At the PBEsol level, NbMo (Cmmm, no. 65) shows a lowest optical phonon frequency at Γ (imaginary shown as negative) of 194.9 cm^-1.
At the PET-OMAD-S (machine-learned potential) level, K2NiF4-type Ba2ZrS4 (-1% (001) biaxial strain) shows a lowest optical phonon frequency at Γ (imaginary shown as negative) of 56.08 cm^-1.